According to r²SCAN+rVV10, 1L-GeBi2Te4/1L-BiTeCl (remark: unreliable, as it has next to no gap) has a binding energy of 10.89 meV/Å², a spacing of 3.435 Å and an interface dipole of -0.067 eV.
According to r²SCAN+rVV10, P63/mmc Ti3SiC2 (0001)/C2/c LaNbO4 (110) has a shortest distance across of 1.95 Å and an interface dipole of 3.40 eV.
At the r²SCAN+rVV10 level, Fd-3m NdMg2 (110)/F-43m BeS (110) shows a shortest distance across of 2.63 Å and an interface dipole of -0.97 eV.
At the r²SCAN+rVV10 level, the Co (10-10)/monolayer PdSe2 junction (remark: the sheet didn't stay whole) shows a unrelaxed work of separation of 3.765 J/m², a spacing of 1.577 Å, a work function of the contact of 4.795 eV and a change of vacuum level on adding the sheet of 0.436 eV.
At the r2SCAN level, Lu2O3 deposited on Si (remark: a learned potential made the glass; this method failed its lab check) shows an insulator density of 9.266 g/cm³ and an insulator's optical permittivity of 3.665.
At the r2SCAN level, S replacing Ge or Si at the interface between Ge and the Si(110) substrate (0.8×10¹⁴ per cm²) shows a segregation energy (from the interior of Si) of -0.18 eV and a segregation energy (from the interior of Ge) of 0.07 eV.
At the r²SCAN+rVV10 with HSE06 band edges level, Fm-3m CoSi2 (110) deposited on Pnma GdAlO3 (001) (remark: this method failed a lab check: a barrier's change between two metals on one substrate; 4f levels left out) shows an electron barrier of 2.46 eV and a hole barrier of 4.38 eV.
According to r²SCAN+rVV10, the Si3N4 (10−10) (β-silicon nitride structure)–Bi (0001) interface (remark: this method failed its lab check) has a work of separation of 0.85 J/m², a work of adhesion (at most twice the metal's surface energy) of 0.62 J/m² and a contact angle of 0 degrees.
At the r²SCAN+rVV10 level, Cmcm TaB (001)/Cmce BaB2Se6 (001) shows a shortest distance across of 2.01 Å and an interface dipole of -0.69 eV.
According to r²SCAN+rVV10, R-3m PtCoO2 (0001)/Pmn21 Cu2HgSiS4 (010) (remark: this method failed a lab check: work of separation) has a work of separation of 2.57 J/m².
According to r²SCAN with HSE06 band edges, crystalline Mo3AlC4 on amorphous HfO2 with 7 O/nm² between them (remark: a learned potential made the glass; doubtful) has a hole barrier of 3.857 eV.
According to r²SCAN with HSE06 band edges, PtSi/Si (111), with P segregated at the interface (remark: this method failed its lab check) has an electron barrier of 0.28 eV and a hole barrier of 0.84 eV.
According to r²SCAN+rVV10, Pm-3m ScPt3 (100)/I4/mmm Ca4As2O (001) has a shortest distance across of 2.53 Å and an interface dipole of 2.62 eV.
At the HSE06 level, I-42d CuGaS2(103) on I-42d CuBSe2(103) (remark: not checked against measurements) shows a valence offset (film less substrate) of -0.52 eV and a conduction offset (film less substrate) of -0.67 eV.
According to r²SCAN+rVV10 with HSE06 band edges, Pb(111) on YOF(0001) (rhombohedral oxyfluoride structure) has an electron barrier of 2.86 eV.
According to r²SCAN+rVV10, R-3c Ga2O3 (0001)/Im-3m W (111) (remark: an idealized interface; this method failed its lab check) has an inverse interface capacitance with relaxed ions of -0.1 m²/F and an added equivalent oxide thickness with relaxed ions of 0.0 Å.